First-principles data

baddeleyite-type TaON (112) surface by r2SCAN+rVV10 => surface formation energy 1.99 J/m2